formula, symmetry, case, functional, result
scandium aluminum indium nitride (Sc4AlInN6), No. 12, "Cd(Sc) center (site 1 of 2), sublattice concentration 1/8", PBE, lattice constant a 16.44 Å; lattice constant b 3.194 Å; lattice constant c 5.532 Å; mean distance from the doped site to its 6 nearest neighbours 2.335 Å; change in volume per atom 1.395 %
WMo3N4, P-3m1, "Nb substituting for Mo (site 2 of 2), 1 in 12", rev-vdW-DF2, density of states within about 0.4 eV of the Fermi level 0.375 states/eV per atom